{"compound": "gaseous TiF3(NH3)", "system": "name: amminetrifluorotitanium", "method": "B2GP-PLYP-D3(BJ)//ωB97X-D3(BJ)", "remark": "not checked against measurements; a ground state's spin is unsure; this method's vertical and adiabatic electronic energies are in an impossible order, so at least one is poor", "adiabatic EA with the anion optimized to a complex of weakly interacting fragments [eV]": 0.04}
{"compound": "gaseous CuClBr", "system": "name: bromochlorocopper", "method": "ωB97M-V//ωB97X-D3(BJ)", "remark": "the double hybrid and the other functionals disagree", "adiabatic electron affinity (AEA) [eV]": 4.20}
{"compound": "gaseous NiO", "system": "name: nickel monoxide", "method": "PBE0-D3(BJ)//ωB97X-D3(BJ)", "remark": "a ground state's spin is unsure", "adiabatic electron affinity (AEA) [eV]": 1.46}
{"compound": "gaseous Zr(vinyl)(NMe2)3", "system": "name: tris(dimethylamido)(vinyl)zirconium", "method": "ωB97M-V//ωB97X-D3(BJ)", "remark": "not checked against measurements; the ion is at best metastable", "adiabatic electron affinity (AEA) [eV]": -0.13, "vertical detachment energy of the anion [eV]": 0.39}
{"compound": "gaseous NbCl3(OtBu)", "system": "name: (tert-butoxo)trichloroniobium", "method": "ωB97M-V//ωB97X-D3(BJ)", "remark": "not checked against measurements", "adiabatic electron affinity (AEA) [eV]": 1.90}
{"compound": "gaseous AuCl2", "system": "name: gold dichloride", "method": "r2SCAN-D4//ωB97X-D3(BJ)", "adiabatic electron affinity (AEA) [eV]": 4.04}
{"compound": "gaseous V(NtBu)Br2", "system": "name: dibromo(tert-butylimido)vanadium", "method": "ωB97M-V//ωB97X-D3(BJ)", "remark": "not checked against measurements", "adiabatic electron affinity (AEA) [eV]": 2.54}
{"compound": "gaseous AlMe2(AsH3)", "system": "name: (arsine)dimethylaluminium", "method": "ωB97M-V//ωB97X-D3(BJ)", "remark": "not checked against measurements", "adiabatic EA with the anion optimized to a complex of weakly interacting fragments [eV]": 0.83, "VDE (anion optimizes to a loose complex of fragments) [eV]": 1.29}
{"compound": "gaseous Mn(SiH3)(CO)5", "system": "name: pentacarbonyl(silyl)manganese", "method": "ωB97M-V//ωB97X-D3(BJ)", "remark": "not checked against measurements", "adiabatic electron affinity (AEA) [eV]": 0.59}
{"compound": "gaseous AlMe2(iPr-amd)", "system": "name: (N,N'-diisopropylacetamidinato)dimethylaluminium", "method": "ωB97M-V//ωB97X-D3(BJ)", "remark": "not checked against measurements; the ion is at best metastable; a dipole-bound anion wouldn't show in this basis", "adiabatic electron affinity (AEA) [eV]": -0.66}
{"compound": "gaseous CrO2", "system": "name: chromium dioxide", "method": "ωB97M-V//ωB97X-D3(BJ)", "adiabatic electron affinity (AEA) [eV]": 2.50}
{"compound": "gaseous CoBr(CO)3", "system": "name: bromotricarbonylcobalt", "method": "CCSD(T)//ωB97X-D3(BJ)", "remark": "not checked against measurements; a large triples correction; a ground state's spin is unsure; spin-contaminated", "adiabatic electron affinity (AEA) [eV]": 2.24}